DFT results

| Crystal | Space group | System | Method | Result | experiment |
|---|---|---|---|---|---|
| PSe | P21/c | - | r2SCAN+rVV10 | density 3.46 g/cc; signed distance to the hull of all other phases (positive above) -24 meV atom⁻¹; cohesive energy Ec 3.21 eV per atom | - |
| 2H-NbS₂ | P6₃/mmc | no spin | r2SCAN+D4 | density 4.44 g/cc; D(EF) 0.919 per eV per atom | NbS2 (hexagonal, P63/mmc): density 4.41 g/cm³ |
| Cd₂P₂O₇ | C2/c | - | r2SCAN | density 4.84 g/cc; signed distance to the hull of all other phases (positive above) -26 meV atom⁻¹; cohesive energy Ec 4.74 eV per atom | Cd2P2O7 (P-1): density 4.965 g/cm³ |
| ScLi₃O₃ | P-31m | - | r2SCAN | density 2.84 g/cc; signed distance to the hull of all other phases (positive above) 101 meV atom⁻¹; cohesive energy Ec 5.07 eV per atom | - |